formula  symmetry  system  functional  remark  top zone-centre optical mode [cm⁻¹]
Nb2GaC MAX phase  P63/mmc  -  HSE06 hybrid DFT  without LO-TO splitting  662
BaZnO₂  P3₁21  -1% [1-100] uniaxial strain  DFT (PBEsol)  without LO-TO splitting  621